{"formula": "a-InGaZnO4", "case": "O atom (bonded to 2 Ga; to 2 Ga and 1 Zn without the defect; 1.84 Å from the defect) at interstitial H (charge +1; as a hydroxyl; nearest metals In at 2.5 Å, In at 2.7 Å, Ga at 2.7 Å, Ga at 2.9 Å and In at 3.1 Å)", "xc": "HSE06 on r²SCAN geometries", "remark": "such values missed their lab check; a learned potential made the glass", "¹⁷O C_Q [MHz]": -6.57}
{"formula": "silicon (Si)", "case": "Fe_i-H_i, net spin 2 μB at charge +1 and 3 μB at charge 0, in a metastable form at charge +1", "xc": "r2SCAN", "remark": "the spin is unsure", "mass-weighted lattice relaxation ΔQ between the +1 and 0 charge states [amu^½ Å]": 1.01, "max. atomic displacement, +1/0 [Å]": 0.11}
{"formula": "amorphous In-Ga-Zn oxide (In:Ga:Zn = 4:1:1)", "case": "O atom (neighbours Zn at 2.05 Å (which has 6 O), In at 2.11 Å (5 O), In at 2.15 Å (5 O), In at 2.25 Å (6 O)), defect-free, quenched sample 1", "xc": "r2SCAN", "remark": "not checked against measurements; a learned potential made the glass", "initial-state contribution to the O 1s binding energy shift from the average over O atoms in the defect-free film [eV]": -0.28}
{"formula": "monoclinic Ir4Si5", "sg": "P21/m", "xc": "RPBE//rev-vdW-DF2", "E_f [eV/atom]": -0.65}
{"formula": "Ti(OH)3-OTi(OH)3 + 2 HF reaction (aqueous, Ti-O cleavage, TiO2 cluster model)", "case": "3 further explicit waters, etchant at 1 mol/L, its parts already together, an alternative to the lowest path found, a path on which the metal first binds the new group", "xc": "ωB97M-V/SMD//B3LYP-D4", "remark": "this method missed its lab check; the metal has fewer neighbors than in many solids, so may react far more easily than its film; the metal may hold too few waters; ωB97M-V's barriers on metals are below measured ones; forms with a further bridge, which can be much lower, were left out", "Gibbs free energy barrier at 25 °C (largest rise from the reactants or any preceding minimum) [kJ/mol]": 37.0}
{"formula": "Mo self-diffusion along the Σ11 (113)[1-10] symmetric tilt grain boundary in bcc Mo", "xc": "RPBE", "remark": "the same calculation in r2SCAN missed its lab check", "E_m^vac along [1-10] for Mo [eV]": 1.09, "E_m^vac along [33-2] for Mo [eV]": 1.09, "activation energy for Mo self-interstitial migration along [1-10] [eV]": 0.81, "activation energy for Mo self-interstitial migration along [33-2] [eV]": 1.03}
{"formula": "amorphous indium-zinc oxide (1:3 In:Zn)", "case": "In atom (neighbours O at 2.07, 2.11, 2.11, 2.14 and 2.44 Å; nearest metal Zn at 2.93 Å; 4.7 Å from the defect) at an O vacancy (charge +1; the missing O was bonded to 2 In and 1 Zn; nearest metals Zn at 1.8 Å, In at 2.2 Å, In at 2.3 Å, Zn at 3.2 Å and Zn at 3.3 Å)", "xc": "LAK on r²SCAN geometries", "remark": "not checked against measurements; a learned potential made the glass; it may ionize in a larger cell; the isotropic part lacks core polarization; this form is never the stable one in HSE06", "¹¹⁵In isotropic hyperfine coupling constant [MHz]": 173, "weakest principal hyperfine coupling to the indium-115 nucleus [MHz]": 169, "intermediate-magnitude principal value of the ¹¹⁵In hyperfine tensor [MHz]": 169, "strongest principal hyperfine coupling to the indium-115 nucleus [MHz]": 181}
{"formula": "gas-phase dissociation CuCp(N2) → Cu(N2) + Cp", "xc": "r²SCAN-D4//ωB97X-D3(BJ)", "remark": "not checked against measurements; a ligand is only loosely held, with no true bond", "bond dissociation energy (BDE) at 0 K [eV]": 3.80}
{"formula": "amorphous In-Ga-Zn-O (In:Ga:Zn = 1:3:2)", "case": "Ga atom (bonded to 5 O; 2.60 Å from the defect) at interstitial H (charge +1; as a hydroxyl; nearest metals Ga at 2.5 Å, Ga at 2.6 Å, In at 2.9 Å, In at 3.3 Å and Zn at 3.5 Å)", "xc": "LAK on r²SCAN geometries", "remark": "such values missed their lab check; a learned potential made the glass", "⁷¹Ga C_Q [MHz]": 16.5}
{"formula": "gas-phase dissociative electron attachment e⁻ + Te(NMe2)2 → Te(NMe2) + NMe2⁻", "xc": "B2GP-PLYP-D3(BJ)//ωB97X-D3(BJ)", "remark": "not checked against measurements", "thermodynamic threshold (T = 0 K) [eV]": 1.28}
{"formula": "reaction MoO2Br2* + SiI3* → MoO2Br* + SiBrI3* on the Si-terminated Mo3Si(110) surface", "xc": "r²SCAN+rVV10//rev-vdW-DF2", "remark": "the same calculation in rev-vdW-DF2 missed its lab check; a much lower path may exist; only an estimate, as no saddle converged", "E_act vs. separately adsorbed reactants [eV]": 1.26}
{"formula": "beta-silicon nitride", "case": "Cd_Si, charge -2, atom: N with 2 Si at 1.63 to 1.64 Å and 1 Cd at 2.07 Å, 2.1 Å from the defect", "xc": "PBEsol ΔSCF on r²SCAN geometries", "remark": "such values missed their lab check", "ΔE_B(N 1s) relative to the same site in the perfect lattice [eV]": -2.49, "N 1s core-level shift with respect to the site-averaged pristine bulk value [eV]": -2.39}